{"formula": "triclinic Sn3FeGe8Te12", "sg": "#1", "xc": "r2SCAN+rVV10", "largest atomic magnetic moment [Bohr magnetons]": 3.37, "μ_0M_s [T]": 0.00, "E(lowest non-FM order) − E(FM) [meV per magnetic atom]": -3}
{"formula": "monoclinic HfVO4 (hafnium vanadium oxide)", "sg": "#13", "xc": "r2SCAN", "remark": "the magnetic order is undecided", "largest atomic magnetic moment [Bohr magnetons]": 0.76, "μ_0M_s [T]": 0.00, "E(lowest non-FM order) − E(FM) [meV per magnetic atom]": -1}
{"formula": "hexagonal Cs2NaFeF6", "sg": "R-3m", "xc": "r2SCAN+U", "remark": "the magnetic order is undecided", "largest atomic magnetic moment [Bohr magnetons]": 4.11, "μ_0M_s [T]": 0.00, "E(lowest non-FM order) − E(FM) [meV per magnetic atom]": 0.0}
{"formula": "MnRu6Al5", "sg": "Cmmm", "xc": "r2SCAN", "largest atomic magnetic moment [Bohr magnetons]": 3.02, "μ_0M_s [T]": 0.00, "magnitude of the spin polarization at the Fermi level [%]": 0.00, "E(lowest non-FM order) − E(FM) [meV per magnetic atom]": -15}
{"formula": "Fe3Zn2", "sg": "I4/mmm", "xc": "r2SCAN", "largest atomic magnetic moment [Bohr magnetons]": 2.86, "μ_0M_s [T]": 0.00, "magnitude of the spin polarization at the Fermi level [%]": 0.00, "E(lowest non-FM order) − E(FM) [meV per magnetic atom]": -42}
{"formula": "monoclinic RbGdW2O8 (rubidium gadolinium tungsten oxide)", "sg": "#15", "xc": "r2SCAN+U", "remark": "the magnetic order is undecided", "largest atomic magnetic moment [Bohr magnetons]": 6.87, "μ_0M_s [T]": 0.00, "E(lowest non-FM order) − E(FM) [meV per magnetic atom]": 0.0}
{"formula": "Ta8Fe", "sg": "I4/mmm", "xc": "r2SCAN", "remark": "the magnetic order is undecided", "largest atomic magnetic moment [Bohr magnetons]": 1.81, "μ_0M_s [T]": 0.00, "magnitude of the spin polarization at the Fermi level [%]": 0.00, "E(lowest non-FM order) − E(FM) [meV per magnetic atom]": -2}
{"formula": "triclinic CrSiF6", "sg": "#2", "xc": "r2SCAN+U", "remark": "the magnetic order is undecided", "largest atomic magnetic moment [Bohr magnetons]": 3.19, "μ_0M_s [T]": 0.50, "E(lowest non-FM order) − E(FM) [meV per magnetic atom]": 0.0}
{"formula": "Cu2TcI6", "sg": "R-3", "xc": "r2SCAN+rVV10", "largest atomic magnetic moment [Bohr magnetons]": 2.18, "μ_0M_s [T]": 0.00, "E(lowest non-FM order) − E(FM) [meV per magnetic atom]": -24}
{"formula": "triclinic LiCu3W4O16 (lithium copper tungsten oxide)", "sg": "#1", "xc": "r2SCAN", "largest atomic magnetic moment [Bohr magnetons]": 0.68, "μ_0M_s [T]": 0.00, "E(lowest non-FM order) − E(FM) [meV per magnetic atom]": -12}
{"formula": "MnCoB3", "sg": "Cmcm", "xc": "r2SCAN", "largest atomic magnetic moment [Bohr magnetons]": 2.61, "μ_0M_s [T]": 0.00, "magnitude of the spin polarization at the Fermi level [%]": 0.00, "E(lowest non-FM order) − E(FM) [meV per magnetic atom]": -95}
{"formula": "monoclinic Ni3Zn2SbO8", "sg": "#12", "xc": "HSE06", "largest atomic magnetic moment [Bohr magnetons]": 1.69, "μ_0M_s [T]": 0.00, "E(lowest non-FM order) − E(FM) [meV per magnetic atom]": -3}